Q: What does PET-OMat-S (machine-learned potential) give for Zn2SnGeAsSb3 in P1?
A: The Hill-averaged shear modulus G_H is 23.86 GPa, the isotropic Young's modulus in the Voigt–Reuss–Hill (VRH) scheme is 60.69 GPa, the highest Gamma-point phonon wavenumber of the calculated cell is 223.6 cm⁻¹, the alloy formation enthalpy from the C2 parent compounds Zn2Sn2AsSb3 and Zn2Ge2AsSb3 is 3.142 meV/atom, the ν_H is 0.272 and the longitudinal wave velocity of the polycrystalline aggregate is 3.770 km/s.

Q: What does DFT (PBEsol) give for Cu substituting for Ti in TiS in P-6m2 (1 in 18)?
A: The DOS near E_F (about ±0.4 eV) is 0.427 states/eV per atom.

Task: estimate the r2SCAN meta-GGA result for a neutral Li interstitial in RbIrPoO6 in P312 (27-atom cell).
Answer: net μ_spin per cell 5 μ_B and maximum local spin moment 0.847 μ_B

Q: What does DFT (PBEsol) give for Fe substituting for Ge in hexagonal-diamond Ge in P63/mmc (1 in 48)?
A: The ΔE_sub is 1.8 eV.